First-principles data

hybrid DFT (HSE06) predicts that CsAg2IrCl8 (P-1, #2) has a calculated band gap of 0.14 eV.
DFT (r2SCAN) gives Hf3NiCu2 (Cmmm) a states at Fermi level with spin-orbit coupling of 1.03 per eV per atom and a cohesive energy with spin-orbit coupling of 5.26 eV/atom.